Task: estimate the DFT (r2SCAN) result for alpha-zinc diphosphide in P4_32_12, #96 (uniaxial strain ε = -2.25% along [001]).
Answer: mean transverse strain 0.626 %

Q: What does DFT (r2SCAN) give for BaSi2 (barium disilicide) in P6/mmm, #191 (uniaxial strain ε = +0.5% along [11-20])?
A: The mean transverse strain is -0.220 %.

Task: estimate the DFT (r2SCAN) result for SrCu2O2 in I41/amd (+2% uniaxial strain along [001]).
Answer: mean transverse strain -0.933 %

Q: What does DFT (r2SCAN) give for α-rhombohedral boron (uniaxial strain ε = +1.5% along [11-20])?
A: The mean transverse strain is -0.233 %.